cleavage of the Ga–O bond by aqueous Cl⁻ in the Ga(OH)2(H2O)-OGa(OH)2(H2O) cluster model of Ga2O3, 3 extra explicit H2O, [etchant] = 1 M, incoming ligand coordinates to the metal first by LC-ωPBE-D3(BJ)/SMD//B3LYP-D4 (remark: this method missed its lab check; the metal has fewer neighbors than in many solids, so may react far more easily than its film; the metal may hold too few waters; ωB97M-V's barriers on metals are below measured ones; forms with a further bridge, which can be much lower, were left out) => free energy of activation ΔG_act (25 °C, max. rise from reactants or any prior minimum) 29.2 kJ mol⁻¹, log10 of the Eyring rate constant per bond (s⁻¹) at 25 °C and 1 M etchant 7.7
Si–O bond cleavage by H2O in the PSG cluster model SiF3-OPO(OH)2 in aqueous solution, microsolvated by 3 additional waters, in pure water, associative channel by r2SCAN-D4/SMD//B3LYP-D4 (remark: this method missed its lab check) => free energy of activation ΔG_act (25 °C, max. rise from reactants or any prior minimum) 17.8 kJ mol⁻¹, log10 k (Eyring, per bond, k in s⁻¹, 25 °C, pure water) 9.7
breaking of the Si–N bond by aqueous HF in a Si(OSiH3)2(OH)-NHSiH3 cluster representing silicon oxynitride, explicit solvation by 3 further H2O, 1 mol dm⁻³ etchant, associative mechanism as an alternative to the lowest route found by r2SCAN-D4/SMD//B3LYP-D4 (remark: this method missed its lab check; ωB97M-V's Si-N barriers are far below those from measured etch rates) => free energy of activation ΔG_act (25 °C, max. rise from reactants or any prior minimum) 52.7 kJ mol⁻¹
NH4⁺-assisted cleavage by F⁻ of the Si–O bond in a SiF3-OSiH3 cluster representing SiO2 in water, 3 additional explicit water molecules, 1 M preassociated etchant, associative pathway by ωB97M-V/SMD//B3LYP-D4 (remark: this method missed its lab check) => free energy of activation ΔG_act (25 °C, max. rise from reactants or any prior minimum) 36.4 kJ mol⁻¹, log10 of the per-bond transition state theory rate in s⁻¹ at 25 °C with 1 M preformed etchant complex 6.4
Si nitride Si-N bond cleavage by HF2⁻ (SiF3-NHSiH3 cluster, aqueous phase), explicit solvation by 3 further H2O, 1 mol dm⁻³ etchant, associative mechanism as an alternative to the lowest route found by PBE0-D3(BJ)/SMD//B3LYP-D4 (remark: this method missed its lab check; the vibrations don't confirm a saddle; ωB97M-V's Si-N barriers are far below those from measured etch rates) => free energy of activation ΔG_act (25 °C, max. rise from reactants or any prior minimum) 28.8 kJ mol⁻¹
the aqueous cleavage of the Si-N bond of Si(OH)3-NH2 (a cluster model of silicon nitride) by HF with HCl, 3 further explicit waters, etchant at 1 mol/L, its parts already together, associative path by ωB97M-V/SMD//B3LYP-D4 (remark: this method missed its lab check; ωB97M-V's Si-N barriers are far below those from measured etch rates) => ΔG‡(25 °C, largest rise from reactants or any earlier minimum, incl. off-path) 18.6 kJ mol⁻¹, log10 of the per-bond transition state theory rate in s⁻¹ at 25 °C with 1 M preformed etchant complex 9.5
the aqueous oxidation of the Ga-Sb bond of GaCl2(H2O)-SbH2 (a cluster model of GaSb) by H2O2, 3 further explicit waters, etchant at 1 mol/L, multistep oxidation by r2SCAN-D4/SMD//B3LYP-D4 (remark: this method missed its lab check; B3LYP-D4 and ωB97M-V disagree, so the saddle may be misplaced; the metal has fewer neighbors than in many solids, so may react far more easily than its film; the metal may hold too few waters; ωB97M-V's barriers on metals are below measured ones) => free energy of activation ΔG_act (25 °C, max. rise from reactants or any prior minimum) 48.8 kJ mol⁻¹, log10 of the Eyring rate constant per bond (s⁻¹) at 25 °C and 1 M etchant 4.2
the aqueous cleavage of the Si-Si bond of SiH(SiH3)(OH)-SiH3 (a cluster model of silicon) by H3PO4, 3 further explicit waters, etchant at 1 mol/L, direct path with no adduct by ωB97M-V/SMD//B3LYP-D4 (remark: this method missed its lab check) => free energy of activation ΔG_act (25 °C, max. rise from reactants or any prior minimum) 107.6 kJ mol⁻¹, log10 of the Eyring rate constant per bond (s⁻¹) at 25 °C and 1 M etchant -6.1, decimal logarithm of the second-order Eyring rate coefficient per bond in dm³ mol⁻¹ s⁻¹ at 25 °C and infinite dilution -6.1
the aqueous cleavage of the Si-N bond of Si(OH)3-NH2 (a cluster model of silicon nitride) by acid hydrolysis with H3O⁺, 3 further explicit waters, etchant at 1 mol/L, an alternative to the lowest path found, associative path by ωB97M-V/C-PCM//B3LYP-D4 (remark: this method missed its lab check; ωB97M-V's Si-N barriers are far below those from measured etch rates) => free energy of activation ΔG_act (25 °C, max. rise from reactants or any prior minimum) 31.2 kJ mol⁻¹
aqueous cleavage of the Si-H bond of Si(OSiH3)3-H (a cluster model of silicon's native oxide) by two HF, 3 additional explicit water molecules, 1 M preassociated etchant, associative pathway by ωB97M-V/SMD//B3LYP-D4 (remark: this method missed its lab check) => free energy of activation ΔG_act (25 °C, max. rise from reactants or any prior minimum) 91.5 kJ mol⁻¹, log10 of the per-bond transition state theory rate in s⁻¹ at 25 °C with 1 M preformed etchant complex -3.2
aqueous cleavage of the Si-H bond of Si(SiH3)(NH2)(OH)-H (a cluster model of silicon with nitrogen) by HF2⁻, explicit solvation by 3 further H2O, 1 mol dm⁻³ etchant, associative mechanism as an alternative to the lowest route found by ωB97M-V/SMD//B3LYP-D4 (remark: this method missed its lab check) => free energy of activation ΔG_act (25 °C, max. rise from reactants or any prior minimum) 78.6 kJ mol⁻¹
the aqueous cleavage of the Ga-P bond of Ga(OH)2(H2O)-PH2 (a cluster model of GaP) by acid hydrolysis with H3O⁺, 1 further explicit water, etchant at 1 mol/L, hydrolysis by ωB97M-V/SMD//B3LYP-D4 (remark: this method missed its lab check; the metal has fewer neighbors than in many solids, so may react far more easily than its film; the metal may hold too few waters; with so few waters the separated reactants lie too high, so the etchant seems too reactive; ωB97M-V's barriers on metals are below measured ones) => free energy of activation ΔG_act (25 °C, max. rise from reactants or any prior minimum) 66.4 kJ mol⁻¹, log10 of the Eyring rate constant per bond (s⁻¹) at 25 °C and 1 M etchant 1.2
Si-Si bond oxidation by H2SO5 in water (silicon cluster model Si(SiH3)(OH)2-SiH3), extra explicit H2O: 3, etchant: 1 M and preassociated, oxidation: single-step by r2SCAN-D4/SMD//B3LYP-D4 (remark: this method missed its lab check; B3LYP-D4 and ωB97M-V disagree, so the saddle may be misplaced) => free energy of activation ΔG_act (25 °C, max. rise from reactants or any prior minimum) 61.9 kJ mol⁻¹, log10 of the per-bond transition state theory rate in s⁻¹ at 25 °C with 1 M preformed etchant complex 2.0
Ge–Sn oxidation by H2O2(aq) in GeSn modeled as the GeF3-SnH3 cluster, stepwise oxidation mechanism, 3 additional explicit waters, etchant concentration 1 mol/L by r2SCAN-D4/SMD//B3LYP-D4 (remark: this method missed its lab check) => ΔG‡(25 °C, largest rise from reactants or any earlier minimum, incl. off-path) 71.0 kJ mol⁻¹, log10 of the Eyring rate constant per bond (s⁻¹) at 25 °C and 1 M etchant 0.4
aqueous oxidation of the Si-Si bond of SiH(SiH3)2-SiH3 (a cluster model of silicon) by H2O2 with H3O⁺, extra explicit H2O: 3, etchant: 1 M and preassociated, oxidation: single-step by ωB97M-V/C-PCM//B3LYP-D4 (remark: this method missed its lab check) => free energy of activation ΔG_act (25 °C, max. rise from reactants or any prior minimum) 141.2 kJ mol⁻¹, log10 of the per-bond transition state theory rate in s⁻¹ at 25 °C with 1 M preformed etchant complex -12.0
Si-O bond-breaking step in wet etching of low-k SiCOH (modeled by the Si(OSiH3)2(CH3)-OSiH3 cluster) by aqueous H2PO4⁻, associative pathway, 3 additional explicit waters, etchant concentration 1 mol/L by ωB97M-V/C-PCM//B3LYP-D4 (remark: this method missed its lab check) => free energy of activation ΔG_act (25 °C, max. rise from reactants or any prior minimum) 66.9 kJ mol⁻¹, log10 of the Eyring rate constant per bond (s⁻¹) at 25 °C and 1 M etchant 1.1